According to vdW-DF3-opt2, the (010) surface of Sc4CP2 (space group Pbam) (10.3 Å film) (remark: doubtful: it includes the strain energy of another functional's geometry) has a surface energy of 1.8 J/m2.

At the GGA-PBEsol level, Bi₂FeF₈ (space group C2/m) shows a volume per atom of 14 Å3/atom.

According to r²SCAN, the neutral Ar interstitial in Pd₅Y₂Si₂ (space group P4/mmm) (36-atom supercell) has an electronic DOS in a window of about ±0.4 eV centered on the Fermi energy of 0.311 states/eV per atom.

According to PET-MAD-S 1.6 (machine-learned potential), Bi₂Au₃K₂Fr (space group R3̄m) has an enthalpy of formation of -0.4 eV per atom.

Experiment gives undoped Cu2ZnSiS4 (orthorhombic, wurtzite-derived, Pmn21) a band gap of 3.04 eV. According to GGA-PBEsol, a substitutional I impurity at the S site (site 1 of 3) in copper zinc silicon sulfide (Cu₂ZnSiS₄) (space group Pmn2₁) (12.5% I-doped) (remark: doubtful: the moment doesn't fit the electron count, so bands are partly filled on this k-mesh) has a theoretical largest energy gap near the Fermi level of 0.709 eV and a theoretical occupied-unoccupied gap of 0.000 eV.

At the LDA level, a neutral Rb self-interstitial in Rb₃PoH (space group R3̄m) (35-atom simulation cell, with respect to the elemental phases) (remark: doubtful: it includes the strain energy of another functional's geometry) shows a formation enthalpy of 2.1 eV.

At the vdW-DF2 level, Co₃Mn₂Ge (space group Cmmm) shows an electronic DOS in a window of about ±0.4 eV centered on the Fermi energy of 0.619 states/eV per atom, a spin polarization near the Fermi level of 62.62 % and a largest atomic spin magnetic moment of 3.042 μ_B.

According to HSE, Bi₂Te₂Se (010) (space group P2₁/m) (8.7 Å thick film) (remark: doubtful: the cells may differ in a second way, such as a distortion that only some of them made, so their differences needn't come from the stated change) has a CBM depth below vacuum of 4.6 eV.

According to r²SCAN, a neutral vacancy on the Ni sublattice (site 2 of 2) in Ni₆TaHf (space group P6̄m2) (24-atom simulation cell, with respect to the elemental phases) has a formation enthalpy of 1.8 eV.

According to LDA, VMnRbCl₆ (112̄0) (space group P312) (12.6 Å thick film) has a net spin moment of 0.8 μ_B/atom.

At the GGA-PBEsol level, a neutral vacancy on the Ag sublattice (12-fold site) in Ag₄CaP₂ (space group Cmmm) (35-atom supercell) shows an electronic DOS in a window of about ±0.4 eV centered on the Fermi energy of 0.251 states/eV per atom.

According to HSEsol, ZnScMg₂ (110) (space group P4mm) (17.8 Å thick film) (remark: doubtful: it includes the strain energy of another functional's geometry) has a surface energy of 1.0 J/m2.

At the HISS level, the (100) surface of Pd4AuIn (space group C2/m) (4.2 Å film) (remark: doubtful: it includes the strain energy of another functional's geometry) shows a surface energy of 1.4 J/m2.

At the SG4 level, a substitutional P impurity at the C site (site 2 of 4) in Ti₂Hf₅C₇ (space group C2/m) (1/21 substitution) shows an electronic DOS in a window of about ±0.4 eV centered on the Fermi energy of 0.153 states/eV per atom.

At the PET-OMat-S (machine-learned potential) level, Mg2CdZn2Se5 (space group I-4m2) shows an incompressibility of 48 GPa.

According to vdW-DF3-opt2, NbHf₂Ge (110) (space group P4/mmm) (9.8 Å thick film) (remark: doubtful: it includes the strain energy of another functional's geometry) has a surface energy of 1.9 J/m2.

At the mBEEF level, a substitutional Se impurity at the Te site (next to 2 Cd and 2 Hg) in HgCd₄S₃Te₂ (space group Cm) (1/6 substitution) (remark: doubtful: it includes the strain energy of another functional's geometry) shows a substitutional energy of -0.2 eV.

At the HSE level, In₃PSb₂ (010) (space group Cm) (20.1 Å thick film) shows a theoretical Eg of 0.8 eV.

At the r²SCAN+rVV10 level, Ga₂NiCa (space group Cmcm) shows an electronic DOS in a window of about ±0.2 eV centered on the Fermi energy of 0.434 states/eV per atom.

According to BLYP, a neutral vacancy on the Ni sublattice in Sn₂CuNi (space group Pmma) (32-atom simulation cell, with respect to the elemental phases) (remark: doubtful: it includes the strain energy of another functional's geometry) has a formation enthalpy of -0.1 eV.

According to HSE, La3PtCu (space group C2/m) has a theoretical Eg of 0.0 eV.

According to r²SCAN, a neutral Al-on-Ge antisite in Cu2Sb-type manganese aluminum germanide (space group P4/nmm) (24-atom supercell) has an electronic DOS in a window of about ±0.4 eV centered on the Fermi energy of 0.345 states/eV per atom, a spin polarization near the Fermi level of 20.99 %, a total magnetic moment per cell of 17.98 μ_B and a largest atomic spin magnetic moment of 2.505 μ_B.

According to HSE06+D3(BJ), a two-dimensional crystal of PtVSe₃Te (space group Pm) (1 layer thick) (remark: doubtful: it includes the strain energy of another functional's geometry) has an enthalpy of formation of -0.4 eV per atom.

According to vdW-DF3-opt1, a substitutional Si impurity at the Ga site (site 2 of 4) in Ga₈PAs₇ (space group R3) (1/16 substitution) has a substitutional energy of 0.9 eV.